rhombohedral Pb3Sn2Se4Te (R3m, rhombohedral), sheared by +6.75% between the [0001] and [1-100] axes by r2SCAN meta-GGA → average nearest-neighbor distance ⟨d_NN⟩ 2.937 Å, minimum distance from Sn to its nearest neighbors 2.855 Å, distance from tin to the furthest atom in its first coordination sphere 3.329 Å
Sc2AgSn (Fm-3m), on the lattice of Y2AgSn by r2SCAN meta-GGA → average nearest-neighbor distance ⟨d_NN⟩ 3.197 Å, ⟨d_NN⟩ (Sc site, 8-fold coordination) 3.197 Å
cubic TiFeNiAl (F-43m, cubic), +4.5% (001) biaxial strain, out-of-plane dimension fixed by r2SCAN meta-GGA (remark: doubtful) → average nearest-neighbor distance ⟨d_NN⟩ 2.604 Å, minimum distance from Al to its nearest neighbors 2.604 Å, distance from aluminum to the furthest atom in its first coordination sphere 2.604 Å
rhombohedral ordered Mg0.2Cd0.8S0.2Se0.8 (R3m, rhombohedral), with the lattice vectors of MgZn4SSe4 by r2SCAN meta-GGA → average nearest-neighbor distance ⟨d_NN⟩ 2.435 Å, ⟨d_NN⟩ (Cd site, 4-fold coordination) 2.469 Å
4H-SnS2, -3.6% [11-20] uniaxial strain, lateral dimensions fixed by r2SCAN+D3(BJ) → average nearest-neighbor distance ⟨d_NN⟩ 2.537 Å, minimum distance from S to its nearest neighbors 2.537 Å, distance from sulfur to the furthest atom in its first coordination sphere 2.575 Å
tetragonal Co4Al3Sn (P4/mmm, tetragonal), with the lattice vectors of Co4Al3Ge by DFT (PBEsol) → average nearest-neighbor distance ⟨d_NN⟩ 2.437 Å, ⟨d_NN⟩ (Sn site, 8-fold coordination) 2.573 Å
CuSn2 (Pnnm), on the lattice of AuSn2 by r2SCAN meta-GGA → average nearest-neighbor distance ⟨d_NN⟩ 2.722 Å, ⟨d_NN⟩ (Cu site, 6-fold coordination) 2.732 Å
orthorhombic ordered BeCdS0.5Te1.5 (Pmm2, orthorhombic), with the lattice vectors of Be2Hg2STe3 by HSE06 hybrid DFT → average nearest-neighbor distance ⟨d_NN⟩ 2.512 Å, ⟨d_NN⟩ (Cd site, 4-fold coordination) 2.730 Å
hexagonal ordered Mo0.5W0.5N (P-6m2, hexagonal), with the lattice vectors of ZrWN2 by r2SCAN meta-GGA → average nearest-neighbor distance ⟨d_NN⟩ 2.107 Å, ⟨d_NN⟩ (Mo site, 5-fold coordination) 2.149 Å
cubic Rh3Ru (Pm-3m, cubic), with the lattice vectors of Rh3Co by r2SCAN meta-GGA → average nearest-neighbor distance ⟨d_NN⟩ 2.658 Å, ⟨d_NN⟩ (Ru site, 12-fold coordination) 2.658 Å
tetragonal Ta3Pd2 (I4/mmm, tetragonal), +2% (001) biaxial strain, out-of-plane dimension fixed by r2SCAN meta-GGA → average nearest-neighbor distance ⟨d_NN⟩ 2.779 Å, minimum distance from Ta to its nearest neighbors 2.749 Å, distance from tantalum to the furthest atom in its first coordination sphere 3.350 Å
tetragonal Ca4Zn (I4/m, tetragonal), with the lattice vectors of Sr4Zn by r2SCAN meta-GGA → average nearest-neighbor distance ⟨d_NN⟩ 3.385 Å, ⟨d_NN⟩ (Ca site, 2-fold coordination) 3.385 Å
AuPbBi (F-43m), on the lattice of AuSnBi by r2SCAN meta-GGA → average nearest-neighbor distance ⟨d_NN⟩ 2.980 Å, ⟨d_NN⟩ (Pb site, 4-fold coordination) 2.980 Å
rhombohedral NaAgF6 (R-3, rhombohedral), +2% [1-100] uniaxial strain, lateral dimensions fixed by r2SCAN meta-GGA → average nearest-neighbor distance ⟨d_NN⟩ 1.943 Å, minimum distance from F to its nearest neighbors 1.891 Å, distance from fluorine to the furthest atom in its first coordination sphere 1.891 Å
monoclinic Ga2O3, +2.4% (100) biaxial strain, out-of-plane dimension fixed by r2SCAN meta-GGA → average nearest-neighbor distance ⟨d_NN⟩ 1.885 Å, minimum distance from O to its nearest neighbors 1.858 Å, distance from oxygen to the furthest atom in its first coordination sphere 2.138 Å
trigonal CuNiIn3 (P3m1, trigonal), with the lattice vectors of PdNiIn3 by r2SCAN meta-GGA → average nearest-neighbor distance ⟨d_NN⟩ 2.688 Å, ⟨d_NN⟩ (Cu site, 11-fold coordination) 2.832 Å